First-principles data

| Crystal | Space group | System | Functional | Result |
|---|---|---|---|---|
| TiV2N | P4/nmm | (100) surface plane, film 7.5 angstroms in thickness | PBEsol | specific surface energy 2.97 J m-2 |
| SrNi2V2O8 | R-3 | - | r2SCAN+rVV10 | maximum local spin moment 1.617 μB |